Calculated properties

formula; symmetry; method; result; expt.
K2CdPb; #63; PET-MAD-S 1.6 (machine-learned potential); "Voigt–Reuss–Hill shear modulus 6.44 GPa; polycrystalline Young's modulus (Hill) 16.22 GPa; Poisson's ratio (Hill) 0.260; polycrystalline longitudinal elastic wave velocity v_l 2.180 km/s; aggregate shear-wave velocity V_S 1.242 km/s; Debye temperature Θ_D from the average sound velocity 120.6 K"; -
Ga5Sb2AsTe3; Pmm2; PET-OMAD-S (machine-learned potential); mean atomic volume 28.5 A^3/atom; -
WC-type MoN; #187; SevenNet-l3i5 (machine-learned potential); bulk modulus B 355 GPa; MoN (δ, hexagonal): bulk modulus = 345 GPa
MgCN2; #166; rev-vdW-DF2; CBM effective mass 0.95 m_0; -